Calculated properties

Cu1 Hf3 Ni2 (#65)
functional: r2SCAN
free-carrier plasma frequency: 4.79 eV
√⟨v_F²⟩: 3.99 ×10⁵ m/s
ρ0λ product: 8.93 ×10⁻¹⁶ Ω m²
lowest free-carrier plasma energy: 4.52 eV
plasma frequency along the direction where it is highest: 5.25 eV
product of resistivity and electron mean free path along the most favourable axis: 7.46 ×10⁻¹⁶ Ω m²

YBe13 (Fm-3c)
functional: r2SCAN
free-carrier plasma frequency: 4.18 eV
√⟨v_F²⟩: 5.94 ×10⁵ m/s
ρ0λ product: 17.7 ×10⁻¹⁶ Ω m²

Ca1 Cu1 P2 Pd1 (#119)
functional: r2SCAN
free-carrier plasma frequency: 4.53 eV
√⟨v_F²⟩: 7.86 ×10⁵ m/s
ρ0λ product: 18.8 ×10⁻¹⁶ Ω m²
lowest free-carrier plasma energy: 4.45 eV
plasma frequency along the direction where it is highest: 4.70 eV
product of resistivity and electron mean free path along the most favourable axis: 17.8 ×10⁻¹⁶ Ω m²

Al4 Ga2 Zn1 (#11)
functional: r2SCAN
free-carrier plasma frequency: 9.04 eV
√⟨v_F²⟩: 12.0 ×10⁵ m/s
ρ0λ product: 7.67 ×10⁻¹⁶ Ω m²
lowest free-carrier plasma energy: 8.61 eV
plasma frequency along the direction where it is highest: 9.72 eV
product of resistivity and electron mean free path along the most favourable axis: 6.72 ×10⁻¹⁶ Ω m²